Crystal; Space group; System; Functional; Remark; Result
tetragonal SrTiO3(001) exposing a bare SrO surface plane; -; etch step CH3Cl(g) → CH3 (on 1 O and 1 Sr) + Cl (on 2 Sr) (CH3Cl breaking its C-Cl bond), cell area 1.21 nm²; transition-state theory on r2SCAN+rVV10; not checked against measurements; "lg(r/s⁻¹) per free surface site at 25 °C, starting from the gas at a pressure of 1 Torr -8.8; lg(r/s⁻¹) per free surface site at 250 °C, starting from the gas at a pressure of 1 Torr -4.1; lg(r/s⁻¹) per free surface site at 600 °C, starting from the gas at a pressure of 1 Torr -1.4; log10 k_ads→TS (s⁻¹) at 25 °C, adsorbed state as reactant -5.6; log10 k_ads→TS (s⁻¹) at 250 °C, adsorbed state as reactant 2.0; log10 k_ads→TS (s⁻¹) at 600 °C, adsorbed state as reactant 6.1"
monoclinic HfO2; P21/c; In on Hf's site, charge +1, spin 1, about C1 symmetry, nucleus: O with 2 Hf at 2.07 to 2.10 Å and 1 In at 2.08 Å, 2.77 Å from the atom with the most spin; HSE06; a lower, rearranged state exists; "isotropic hyperfine parameter a for ¹⁷O -6.85 MHz; anisotropic part b of the ¹⁷O hyperfine interaction (A∥ = a_iso + 2b) -3.15 MHz; ¹⁷O C_Q -2.89 MHz; EFG asymmetry (V_xx − V_yy)/V_zz 0.53; net spin within the atom's Voronoi cell 0.069 electrons; N_s↑ − N_s↓ in the atom's PAW sphere 0.002 electrons"